Simulation summary

With optB88-vdW//rev-vdW-DF2, we obtain for SiBrCl₃ on the Si-terminated C49-TiSi₂(021) surface (a < c < b) (remark: the same calculation in rev-vdW-DF2 missed its lab check on binding energies) a harmonic free energy of adsorption at 10 Pa (200 °C) of 0.77 eV, a harmonic free energy of adsorption at 10 Pa (300 °C) of 1.01 eV and a harmonic free energy of adsorption at 10 Pa (400 °C) of 1.26 eV.
With optB88-vdW//rev-vdW-DF2, we obtain for Mo(110) with adsorbed Mo(CH₂CHCH₂)₄ (remark: the same calculation in rev-vdW-DF2 missed its lab check on binding energies) a harmonic free energy of adsorption at 10 Pa (200 °C) of -1.23 eV, a harmonic free energy of adsorption at 10 Pa (300 °C) of -0.97 eV and a harmonic free energy of adsorption at 10 Pa (400 °C) of -0.71 eV.
With r2SCAN+rVV10//rev-vdW-DF2, we obtain for RuCp2 adsorbed on Ru(10-11) (remark: the same calculation in rev-vdW-DF2 missed its lab check on binding energies) a harmonic free energy of adsorption at 10 Pa (200 °C) of -0.46 eV, a harmonic free energy of adsorption at 10 Pa (300 °C) of -0.21 eV and a harmonic free energy of adsorption at 10 Pa (400 °C) of 0.04 eV.
Calculations on H2 adsorbed on Mo/Si-terminated tetragonal MoSi2(110) with RPBE//rev-vdW-DF2 (remark: the same calculation in rev-vdW-DF2 missed its lab check on binding energies) yield a harmonic free energy of adsorption at 10 Pa (200 °C) of 0.60 eV, a harmonic free energy of adsorption at 10 Pa (300 °C) of 0.79 eV and a harmonic free energy of adsorption at 10 Pa (400 °C) of 0.98 eV.